the reaction CH2CH* → CH2* + CH* on Mo(110) was studied in optB88-vdW//rev-vdW-DF2 (remark: the same calculation in rev-vdW-DF2 missed its lab check; the barrier may be far too high, as the path may not begin at the reactant's lowest pose; only an estimate, as no saddle converged), where its E_TS − E_IS, with the adsorbed reactant as initial state equals 0.96 eV.
Within r2SCAN+rVV10//rev-vdW-DF2, the reaction Rh(EtCp)(cod)* → Rh(cyclo[CCH2CH2CHCHCH2CH2CH])(EtCp)* + H* on Rh(211) (cod: 1,5-cyclooctadiene) (remark: the same calculation in rev-vdW-DF2 missed its lab check; the slab's lower magnetic state isn't used) is found to have an E_TS − E_IS, with the adsorbed reactant as initial state of 0.46 eV and an E_TS − E(gas-phase reactant) of -3.43 eV.
the reaction Zn(C2H5)2F* → Zn(C2H5)F* + C2H5* on Ru(0001) was studied in RPBE//rev-vdW-DF2 (remark: the top lies below the separated reactants or products), where its E_TS − E_IS, with the adsorbed reactant as initial state equals -0.04 eV.
the reaction RuCp2* → Ru(cyclo[CCHCHCHCH])(Cp)* + H* on Al-terminated RuAl(100) was studied in RPBE//rev-vdW-DF2 (remark: the barrier may be too low, as DFT didn't follow the whole path; the reactant is unbound in this method, so this means little), where its E_TS − E_IS, with the adsorbed reactant as initial state equals 1.30 eV.
the surface dissociation step C2H5* + * → C2H4* + H* on Co/Si-terminated CoSi2(110) was studied in optB88-vdW//rev-vdW-DF2 (remark: the same calculation in rev-vdW-DF2 missed its lab check; the barrier may be too low, as DFT didn't follow the whole path), where its E_TS − E_IS, with the adsorbed reactant as initial state equals 0.88 eV.
the elementary step SiH3OCH(CH3)2* → CH3CH(CH3)O* + SiH3* over the Si termination of C49-TiSi2(021) indexed with a < c < b was studied in RPBE//rev-vdW-DF2 (remark: DFT didn't follow the whole path; the reactant is unbound in this method, so this means little), where its E_TS − E_IS, with the adsorbed reactant as initial state equals 1.01 eV.
the surface dissociation step CH3N* + * → CH2N* + H* on Ni/Si-terminated NiSi(111) was studied in r2SCAN+rVV10//rev-vdW-DF2 (remark: the same calculation in rev-vdW-DF2 missed its lab check), where its E_TS − E_IS, with the adsorbed reactant as initial state equals 1.02 eV.
Within rev-vdW-DF2, splitting of chemisorbed Al(C2H5) into a aluminum adatom and adsorbed C2H5 on CoAl(110) with a mixed aluminum/cobalt termination (remark: this method missed its lab check) is found to have an E_TS − E_IS, with the adsorbed reactant as initial state of 1.26 eV.